At the PET-MAD-S 1.6 (machine-learned potential) level, Ti2V2CN3 (Pm, #6) shows a formation energy of -1.4 eV/atom.
At the DFT-PBEsol level, YNiB2 (yttrium nickel boride) (Amm2, #38) (+0.75% uniaxial strain along [100]) shows a lowest optical phonon at the zone centre (negative if imaginary) of 144.6 cm⁻¹.
According to DFT-PBEsol, Sc3O (scandium oxide) (R-3c, #167) has a resistivity at 300 K of 69 μΩ cm.
At the HISS level, ordered Cd0.4Zn0.6S0.2Se0.8 (R3m, #160) (-3% biaxial strain in the (11-20) plane) shows a theoretical smallest direct gap of 2.316 eV, an energy relative to the unstrained cell of 15.44 meV/atom and a mean in-plane stress, positive in tension of -3.394 GPa.
At the SOGGA level, HfPtPd2 (I4/mmm) shows a formation energy of -0.9 eV/atom.
At the PET-MAD-S 1.6 (machine-learned potential) level, ordered Ba0.5Sr0.5S0.25Se0.75 (Pmmm, #47) shows a transverse speed of sound in a polycrystal of 2.471 km/s and an elastic Debye temperature of 254.3 K.
According to DFT (r2SCAN), NaMnSb (P4/nmm) (-0.5% uniaxial strain along [100]) has a highest zone-centre vibration of the computed cell of 207.5 cm⁻¹, a largest spin moment on one atom of 4.398 μB, an energy relative to the unstrained cell of 0.118 meV/atom and a uniaxial stress, positive in tension of -0.287 GPa. When unstrained NaMnSb (PbFCl type, P4/nmm) is measured, the ordered moment is 4.08 μB (for Mn, extrapolated to 0 K).
According to DFT (r2SCAN), Sc4TiVPd6 (C2/m) (remark: doubtful) has a density of states within about 0.4 eV of the Fermi level of 0.729 states/eV per atom, a spin polarisation near the Fermi level of 4.55 %, a highest zone-centre vibration of the computed cell of 247.7 cm⁻¹ and a largest spin moment on one atom of 2.688 μB.
At the hybrid DFT (HSE06) level, CrW3Sb8 (P422) (remark: not the ground state) shows a theoretical band gap of 0.0 eV.
At the MS-PBEl level, Cu2HgSnSe3Te (Cm, #8) (-0.5% biaxial strain in the (010) plane) shows a density of states within about 0.2 eV of the Fermi level of 0.074 states/eV per atom.
At the hybrid DFT (HSE06) level, the W-Ru-Ga compound WRu2Ga (Fm-3m, #225) shows a density of states within about 0.2 eV of the Fermi level of 1.115 states/eV per atom and a mean Fermi velocity of 2.629 10⁵ m/s.
At the rev-vdW-DF2 level, ordered Cs0.5Rb0.5CdP (P4mm, #99) shows a lowest optical phonon at the zone centre (negative if imaginary) of 61.19 cm⁻¹.
According to DFT (LDA), Sc2InN3 (scandium indium nitride) (I4/mmm, #139) (+2.25% biaxial strain in the (001) plane) has a volume of 12 Å³/atom.
At the WC level, the La-Sc-Pt-Zn compound LaScPt2Zn (I-4m2, #119) shows a density of states within about 0.2 eV of the Fermi level of 0.721 states/eV per atom.
According to PET-OMat-S (machine-learned potential), ordered Mg0.5Hg0.25Zn0.25Te (P3m1, #156) (remark: without LO-TO splitting) has a highest zone-center phonon of 268 cm-1.
At the r2SCAN+SOC level, Sc2RuCo (P4/mmm) shows a density of states within about 0.2 eV of the Fermi level of 0.478 states/eV per atom and a mean Fermi velocity of 5.031 10⁵ m/s.
At the AM05 level, ZrPdAgSn (F-43m) shows a density of states within about 0.2 eV of the Fermi level of 0.377 states/eV per atom and a mean Fermi velocity of 6.169 10⁵ m/s.
At the r2SCAN+D3(BJ) level, AuInSn (F-43m) shows a density of states within about 0.2 eV of the Fermi level of 0.318 states/eV per atom and a mean Fermi velocity of 11.37 10⁵ m/s.
According to DFT (r2SCAN), ordered Cd0.75Mg0.25Se0.75Te0.25 (P3m1, #156) has a formation energy of -0.8 eV/atom.
At the PET-OMat-S (machine-learned potential) level, L12 TiAl3 (remark: without LO-TO splitting) shows a highest zone-center phonon of 337 cm-1.
According to HISS, Ti2GeN (R-3m) has a lowest optical phonon at the zone centre (negative if imaginary) of 116.8 cm⁻¹.
At the DFT-PBEsol level, BaCdCu (P-6m2) shows a formation energy of -0.1 eV/atom.
At the GFN1-xTB (tight binding) level, ordered In0.4Ga0.4Al0.2P (Imm2, #44) (remark: without LO-TO splitting) shows a highest zone-center phonon of 391 cm-1.
According to PET-OMAD-S (machine-learned potential), LaAuSi (lanthanum gold silicide) (Pmma, #51) has a bulk modulus of 89 GPa.
According to DFT-PBEsol, the Mo-Al compound Mo3Al5 (Cmmm, #65) (on the lattice of Ta3Al5) has a density of states within about 0.2 eV of the Fermi level of 0.786 states/eV per atom.
According to DFT (r2SCAN), SrCa2SiCl2 (Immm, #71) has a highest zone-centre vibration of the computed cell of 308.1 cm⁻¹.
At the DFT-PBEsol level, B2PSb (R3m, #160) shows a theoretical band gap of 0.2 eV.
At the PBEsol+DMFT level, the Nb-Pt-Zn compound Nb2Pt3Zn (P4/mmm, #123) shows a theoretical band gap of 0.0 eV.
According to TASK, Rb4CdP2 (rubidium cadmium phosphide) (R-3m, #166) has a theoretical band gap of 2.5 eV.
At the DFT (r2SCAN) level, LuGeNO2 (Imma) shows a formation energy of -2.0 eV/atom.
According to r2SCAN+D3(BJ), LaFBrI (R3m, #160) has a lowest optical phonon at the zone centre (negative if imaginary) of 75.55 cm⁻¹.
According to PBEsol+SOC, AlB2P2As (Imm2, #44) (remark: doubtful: the gap is so narrow that the bands may be crossed or inverted) has a theoretical smallest direct gap of 0.232 eV.